{"compound": "the Σ3 (7 7 -11)/(-5 -5 13)[1-10] asymmetric tilt grain boundary in fcc Rh", "method": "r2SCAN", "remark": "not checked against measurements", "work of separation (W_sep) [J/m^2]": 4.08}
{"compound": "beta-Ga2O3 (100) twin GB", "method": "PBEsol", "remark": "not checked against measurements", "work of separation (W_sep) [J/m^2]": 1.19}